Computed values

formula, case, theory, remark, result
Si(100) 2×1 with both atoms of every dimer bearing one Cl, "etch step (*Si)2(*SiCl)SnCl + Cl(g) → Sn-Cl-Si, with the radical bridging the two atoms whose bond has parted (Cl• breaking the Sn-Si back bond, from the Sn side; Sn in place of the reacting Si atom), 1.18 nm² supercell", r2SCAN+rVV10, its electronic state is in doubt; other bonds change too; the saddle may be that of another motion; without the halogen atom's spin-orbit coupling, zero-point correction to the transition-state energy (relative to the separated reactants) 0.01 eV
"SiOCN (amorphous, 11 at% H, model formula Si40O40N18C10H14)", "reaction Si-C + HCl → Si-Cl + H-C of one molecule with one Si-C bond, scission of one typical 2.02 Å bond, first shell of attacked Si: 2 O + 2 C, of departing C: 4 Si, Si–C–Si angles involving this bond 100°, 110° and 122°", r2SCAN+rVV10, the glass is a bond-switching model; other bonds change too; the highest of 2 saddles, zero-point correction to the transition-state energy (relative to the free gas and the empty glass) 0.11 eV
a-Nb2O5, "reaction Nb-O + NH3 → Nb-NH2 + H-O of one molecule with one Nb-O bond, at a typical Nb–O–Nb linkage of 110°, breaking bond 2.05 Å, target Nb bonded to 7 O, leaving O to 2 Nb", r2SCAN+rVV10, a learned potential made the glass; other bonds change too; the attacked bond doesn't fully break, zero-point correction to the transition-state energy (relative to the free gas and the empty glass) 0.00 eV; zero-point correction to the reaction energy (from the free gas and the empty glass) 0.12 eV